Calculated properties

Sn2Te (Cmcm, no. 63) by r2SCAN+rVV10 => average volume per atom 36 A^3/atom
InHg2CsTe4 (I222, no. 23) by DFT (PBEsol) => CBM effective mass 0.24 m₀